Computed values

gas-phase reaction SiBr2I2 → SiBr2I + I | a collision-limit estimate on ωB97M-V//PBE0-D3(BJ) with Lindemann falloff (remark: not checked against measurements) | log10 of an upper bound on the rate constant in s⁻¹ (300 °C, in 100 Pa of N2): -9.4
Al solute at the Ir(111)∥bcc-Ta(110) CSL interface, A = 0.77 nm² per solute, coincidence lattice of 6:5 surface meshes, azimuthal rotation 19.5°, Ta strained by 0.8% and -1.3% | RPBE (remark: not checked against measurements; an idealized interface, with no sites tried inside the Ta) | segregation energy from a substitutional site in bulk Ir (negative if bound) (most stable site): -0.05 eV
amorphous In-Ga-Zn oxide (In:Ga:Zn = 4:2:3), defect-free, quenched sample 2 | r2SCAN ΔSCF (remark: such values missed their lab check; a learned potential made the glass) | change in the mean binding-energy difference O 1s less In 3d (relative to crystalline In2O3): 0.09 eV | change in the mean binding-energy difference O 1s less Ga 2p (relative to crystalline β-Ga2O3): -0.37 eV | change in the mean binding-energy difference O 1s less Zn 2p (relative to crystalline ZnO): -0.36 eV
ZrN in Fm-3m, interstitial F, most stable site, F next to 4 Zr and 4 N | r2SCAN | shortest F-Zr distance: 2.10 Å | shortest F-N distance: 2.24 Å | distance of F from the nearest ideal N site: 1.99 Å
β-Si$_3$N$_4$(10-10) after N → 3 Cl substitution at 2.3 sites/nm² on the clean surface, 1.32 nm² supercell | rev-vdW-DF2//r2SCAN+rVV10 (remark: a rebuilt layer, which a real surface needn't reach) | shift of the vacuum level from the unmodified surface (against the potential deep in the slab): 0.10 eV
formation of Mo(CH$_3$O)(OH)Cl$_3$ from MoOCl$_3$ and CH$_3$OH via gas-phase addition | PBE0-D3(BJ)//ωB97X-D3(BJ) (remark: not checked against measurements) | reaction enthalpy at 298 K: -34.9 kJ/mol
amorphous InGaZnO4, O atom (bonded to 1 In, 1 Ga and 1 Zn; 3.53 Å from the defect) at an O vacancy holding one H (charge -1; as H on metal; the missing O was bonded to 1 In and 3 Zn; nearest metals In at 1.4 Å, Zn at 2.2 Å, Zn at 2.4 Å, Zn at 3.0 Å and In at 3.2 Å) | r2SCAN (remark: such values missed their lab check; a learned potential made the glass; metals trap two of the electrons, and in HSE06 such forms are almost never as stable as charge +1; includes a lasting rearrangement of the glass) | quadrupole coupling C_Q of ¹⁷O: 4.00 MHz | field-gradient asymmetry η: 0.58
cubic Sc2O3 in Ia-3, Al on Sc's site, charge 0, on the Sc site with 6 O at 2.12 Å | r2SCAN (remark: such values missed their lab check, which had only other elements) | initial-state Sc 2p binding-energy shift from the perfect crystal (mean over 6 atoms 3.2 Å from the defect's centre): 0.01 eV | initial-state Sc 2p binding-energy shift from the perfect crystal (mean over 3 atoms 3.7 Å from the defect's centre): 0.02 eV | initial-state Sc 2p binding-energy shift from the perfect crystal (mean over 2 atoms 4.9 Å from the defect's centre): 0.04 eV
B–F cleavage of [B(OH)$_2$F-F]⁻(aq) by OH⁻(aq), dissociative reaction path, 1 M etchant, 3 added explicit waters | ωB97M-V/SMD//B3LYP-D4 (remark: this method missed its lab check; the change with temperature is unreliable; continuum solvation is poor at so high a charge) | Gibbs energy barrier at 80 °C (largest rise from the reactants or any minimum reached first): 88.4 kJ/mol | log10 of the Eyring rate per bond in s⁻¹ (80 °C, 1 mol/L of etchant): -0.2
clean (111) surface of iridium, O atom (bonded to C, and to Ir of the surface) of intact adsorbed COS, at a coverage of 0.98/nm² | RPBE ΔSCF on r2SCAN+rVV10 geometries (remark: not checked against measurements; at best metastable, as a reacted form is lower) | core-level O 1s binding-energy shift (relative to O bonded to C in gaseous COS, after adding the adsorbate-free surface's work function): -3.54 eV
reaction HF + SiH(SiH$_3$)$_2$(SiH$_2$OH) → SiH$_2$F(OH) + SiH$_2$(SiH$_3$)$_2$ in aqueous solution, undissociated species, c = 1 mol/L, pure H2O as implicit solvent only | ωB97M-V/SMD//B3LYP-D4 (remark: checked against only a few measurements; the continuum hydrates HF too weakly) | Gibbs energy of reaction at 25 °C: -143.5 kJ/mol | electronic energy of reaction: -134.8 kJ/mol
Ge–Si bond oxidation by peracetic acid in water (Ge(OH)$_3$–SiH$_3$ cluster model of SiGe), stepwise oxidation mechanism, 3 additional explicit waters, etchant concentration 1 mol/L | PBE0-D3(BJ)/SMD//B3LYP-D4 (remark: this method missed its lab check; the change with temperature is unreliable; ωB97M-V's barriers for Ge and SiGe are far above those from measured etch rates) | log10 of the Eyring rate per bond in s⁻¹ (80 °C, 1 mol/L of etchant): 0.8
clean Ge(001) 2×1, reaction AsH3(g) → AsH2* + H* (dissociative adsorption; AsH2 goes to the Ge atom and H to the Sn atom) at neighbouring atoms of two dimers in one row (bare Ge and bare Sn), 2.56 nm² supercell | HSE06-D3(BJ)//r2SCAN+rVV10 (remark: r2SCAN+rVV10 missed its lab check on barriers) | transition-state energy (relative to the separated reactants): -0.26 eV | reverse barrier: 0.94 eV
clean (111) surface of copper, F atom (bonded to Hf; one of 2 alike) of intact adsorbed HfF4, at a coverage of 1.14/nm² | r2SCAN on r2SCAN+rVV10 geometries | Bader charge of F (ground state): -0.67 e | Bader charge of F (with the core hole, counting its charge): 0.03 e | adsorbate's gain of Bader electrons with the core hole (which overstates the charge transfer): 0.54
SiO$_2$ (amorphous, dried, strained exposed Si, 1.4 free OH/nm²), reaction Mo(CO)6 → MoC6O6* (in which the surface's Si-O bond parts), A = 1.45 nm², P = 10 Pa | transition-state theory on rev-vdW-DF2//r2SCAN+rVV10 (remark: this method missed its lab check on sticking probabilities; one patch of a glass that a learned potential made; the product can fall back, so it assumes a further step that takes 1 s; the slab has a lower form; with estimated vibrations) | log10 of the net rate per site in s⁻¹, ignoring competing reactions (150 °C): -12.6 | log10 of the net rate per site in s⁻¹, ignoring competing reactions (250 °C): -12.6 | log10 of the net rate per site in s⁻¹, ignoring competing reactions (350 °C): -12.7 | log10 of the net rate per site in s⁻¹, ignoring competing reactions (450 °C): -12.7
complexation reaction [MoO$_2$(PO$_4$)(OH)(H$_2$O)]²⁻ + H$_3$PO$_4$ = [MoO$_2$(HPO$_4$)(H$_2$PO$_4$)(OH)(H$_2$O)]²⁻ in water, ligand, in any protonation state: phosphate | r2SCAN-D4/SMD//B3LYP-D4 with 12 explicit outer waters (remark: not checked against measurements, and ωB97M-V/SMD's mean absolute error on binding constants is 1.8 log units) | log10 of the equilibrium constant at 25 °C: 1.4
clean 2×1 surface of pseudomorphic Si$_{0.75}$Ge$_{0.25}$(001) with the Si in-plane lattice parameter (in-plane strain −1.0%), reaction AsH3(g) → AsH2* + H* (dissociative adsorption) at the two atoms of one dimer (bare Si and bare Si), 2.36 nm² supercell | r2SCAN+rVV10 (remark: one random arrangement of the alloy) | length of the new As-Si bond in the product: 2.38 Å | length of the new H-Si bond in the product: 1.49 Å
α-Al$_2$O$_3$(0001) with no adsorbates, reaction MoF6 → MoF5* + F* (dissociative adsorption), 1.37 nm² supercell | RPBE//r2SCAN+rVV10 (remark: r2SCAN+rVV10 missed its lab check on barriers; a barrierless path may exist; a lower path may exist; the path was followed in a higher electronic state; the saddle covers only part of the step; the saddle may be that of another motion) | transition-state energy (relative to the separated reactants): 0.24 eV
gas-phase dissociation MoO2(NMe2)2⁺ → MoO2(NMe2) + NMe2⁺ | ωB97M-V//ωB97X-D3(BJ) (remark: not checked against measurements; a ground state's spin is unsure; the ion is taken intact, though it has a lower isomer) | dissociation energy at 0 K: 4.11 eV
wurtzite Al0.67Sc0.33N with La on 8.33% of the cation sites, stress-free, one quasi-random Al28Sc16La4N48 cell | PBEsol | static permittivity perpendicular to c (at fixed strain): 11.91 | static permittivity along c (at fixed strain): 16.21
*WO((CH$_3$)$_3$CN) → *W((CH$_3$)$_3$CN) + *O step on tungsten (110) | harmonic transition-state theory on rev-vdW-DF2 (remark: this method missed its lab check on barriers; a bond is so stretched that an adsorbate may be little more than its pieces; a ligand is bound by another atom than usual; the saddle has no imaginary mode on a rigid slab; the barrier may be too low, as DFT didn't follow the whole path) | log10 of the backward rate constant in s⁻¹ (300 °C, per site at unit coverages): 0.9
BCl3 adsorbed on bare Co(0001), coverage 1.19 per nm², intact | r2SCAN+rVV10 (remark: at best metastable, as a reacted form is lower in r2SCAN+rVV10) | deformation energy of the surface: 0.12 eV | deformation energy of the adsorbate: 2.08 eV | interaction energy of the deformed adsorbate and surface: -3.65 eV | nonlocal dispersion term of the adsorption energy: -0.52 eV | zero-point energy change on adsorption: -0.02 eV | highest harmonic wavenumber of the adsorbate: 566 cm-1
gas-phase reaction AlH2(iPr) → AlH + C3H8 | ωB97M-V//PBE0-D3(BJ) (remark: not checked against measurements) | reaction enthalpy at 298 K: 89.5 kJ/mol | Gibbs energy of reaction at 298 K and 1 bar: 54 kJ/mol | Gibbs energy of reaction at 500 K and 1 bar: 29 kJ/mol | Gibbs energy of reaction at 700 K and 1 bar: 5 kJ/mol
(10-10)-oriented 180° wall in LiNbO$_3$ (R3c), X-wall, +1% biaxial strain in the basal plane | r2SCAN+rVV10 (remark: not checked against measurements; the cell's two walls differ) | wall energy: 189.9 mJ/m² | barrier for the whole wall to move one step: 19.9 mJ/m² | field that removes the barrier for the whole wall to move at 0 K: 2.9 MV/cm